HSE06 on r²SCAN geometries gives an O atom (bonded to 2 In, 1 Ga and 1 Zn at 1.84 to 2.35 Å) in amorphous InGaZnO4 (defect-free, quenched sample 7) (remark: such values missed their lab check; a learned potential made the glass) a C_Q(¹⁷O) of -2.74 MHz.
transition-state theory on r²SCAN+rVV10 predicts that the reaction WCl5 → WCl4* + Cl* (dissociative adsorption) on unpassivated Cu(111) surface (0.88 nm² cell) (remark: this method missed its lab check on barriers) has a log10(k/s⁻¹) from the adsorbed state at 100 °C of 9.6, a log10(k/s⁻¹) from the adsorbed state at 200 °C of 10.3, a log10(k/s⁻¹) from the adsorbed state at 300 °C of 10.7 and a log10(k/s⁻¹) from the adsorbed state at 400 °C of 11.0.
PBEsol on r²SCAN+rVV10 geometries predicts that a proton sitting on O at the 180° domain wall parallel to (100) in the polar orthorhombic Pca2₁ phase of Hf<sub>0.5</sub>Zr<sub>0.5</sub>O<sub>2</sub> (with the tetragonal pattern kept and the polar layers in register, cations ordered in planes that alternate along c, charge +1, defect at (0.25, 0.75, 0.25) of the non-polar parent's cell, 3-fold O site, one defect per 51 Å² of wall) (remark: not checked against measurements; uncorrected for its images' field, which can attract the wall) has an abs(ΔE) between the two domains of 0.016 eV.
transition-state theory on r²SCAN+rVV10 gives the reaction Ru(chd)(CO)2* + H2 → Ru(chd)(CO)(H2)* + CO (with the co-reactant's H-H bond parted) on amorphous Si3N4 with 4.3 NH2 and 4.3 NH per nm², carrying the product of Ru(chd)(CO)3 → Ru(chd)(CO)2* + CO (1.16 nm² cell, gas at 10 Pa) (remark: not checked against measurements; a lower path may exist; its edge-sharing tetrahedra may be unusually reactive; one patch of a glass that a learned potential made; the slab has a lower form; with estimated vibrations) a log10 of the prefactor of the reaction from the adsorbed state in s⁻¹ at 250 °C of 12.0 and a log10[k(250 °C)/s⁻¹] for the adsorbed precursor state reacting of -4.3.
HSE06-D3(BJ)//r²SCAN+rVV10 predicts that bis(cyclopentadienyl)dimethylhafnium adsorbed on a full inhibitor layer of bis(dimethylamino)dimethylsilane (bound by SiMe2(NMe2)2 + H* → SiC4H12N* + C2H7N; 2.1 per nm²), less one molecule per cell, on a-SiO<sub>2</sub> slab with 4.1 surface OH per nm² (1.45 nm² cell) (remark: not checked against measurements; one patch of a glass that a learned potential made; the reference layer relaxed to a lower form; the slab has a lower form) has an energy change on adsorption of the intact molecule (negative if bound) of -0.94 eV.
r²SCAN+rVV10 gives a 5-atom Ag cluster on monolayer WSe2 (lowest form found, unreacted with the surface) (remark: this method missed its lab check; the program warned about an electronic state; the flat form isn't level) a binding energy per atom relative to isolated adatoms (positive = bound) of 1.04 eV, a ΔE for detaching one adatom to infinite separation on the surface of 1.42 eV, an energy per metal atom referenced to the bulk phase of the metal of 1.43 eV, a mean adsorption energy per atom relative to free atoms (positive = exothermic) of 1.75 eV and a ΔE of fission into supported clusters of size 3 and 2 of 1.71 eV.
rev-vdW-DF2//r²SCAN+rVV10 gives the reaction [C5H4N]* + Mo(PhEt)2 → [C5H4N]Mo(PhEt)* + PhEt (Mo(PhEt)2 = bis(ethylbenzene)molybdenum) at a full inhibitor layer of pyridine (bound by pyridine → C5H4N* + ½ H2; 4.5 per nm²), less one molecule per cell, on bare TiN(100) (1.78 nm² cell) (remark: not checked against measurements; from a constrained structure, not a true saddle) a surface reaction barrier starting from the adsorbed state of 2.64 eV.
HSE06-D3//r²SCAN+rVV10 predicts that adsorbed COS on hydroxylated alpha-Al<sub>2</sub>O<sub>3</sub>(0001), 15.3 bridging OH/nm² (coverage 0.73 per nm², intact) (remark: not checked against measurements) has an adsorption energy E<sub>ads</sub> (negative = exothermic) of -0.39 eV.
HSE06 on r²SCAN+rVV10 geometries predicts that wurtzite AlN with Mg on 8.33% of the cation sites and O on 8.33% of the anion sites (stress-free, one quasi-random Al44Mg4N44O4 cell, lowest unconstrained path found for polarization reversal in 48 formula units) has a computed band gap E<sub>g</sub> (at the transition state) of 4.85 eV.
rev-vdW-DF2 gives a bilayer heterojunction with a WS<sub>2</sub> top layer and a polar CuBiP<sub>2</sub>S<sub>6</sub> bottom layer (2×2 on 1×1 cells, the polar layer strained to fit, as the polar layer's dipole switches from away from WS2 to toward it) (remark: not checked against measurements) a change in areal energy density of -1.10 meV/Å^2, a change in the electrostatic potential jump across the slab (upper minus lower vacuum) of 0.535 V, a conduction-band offset shift Δ[E<sub>c</sub>(WS<sub>2</sub>) − E<sub>c</sub>(polar layer)] of -0.246 eV and a change in the average electrostatic potential at the WS<sub>2</sub> atoms relative to that at the polar-layer atoms of 0.272 V.
ωB97M-V/C-PCM//B3LYP-D4 predicts that the aqueous cleavage of the As-O bond of As(OH)2-OAs(OH)2 (a cluster model of the native oxide of a III-V compound of As) by H2O2 (keeping its O-O bond) (3 further explicit waters, etchant at 1 mol/L, direct path with no adduct) (remark: this method missed its lab check; a lower path may exist) has a Gibbs energy of activation at 25 °C taken as the largest increase from the reactants or any preceding minimum of 85.7 kJ mol⁻¹ and a log10 k (Eyring, per bond, k in s⁻¹, 25 °C, 1 M etchant) of -2.2.
DD-PBE0 predicts that interstitial O in amorphous In-Ga-Zn oxide (In:Ga:Zn = 10:1:1) (at a site where it rests at charge 0 as a peroxide ion, with O bonded to Ga at 1.87 Å, In at 2.24 Å, and O bonded to In at 2.21 Å, In at 2.30 Å, Fermi level at the conduction band minimum, against ½O2) (remark: a learned potential made the glass; not checked against measurements, and a related check on crystals missed; a single hole may be bound too weakly; one site in one model) has an E<sub>f</sub> (q = -1) of 1.01 eV.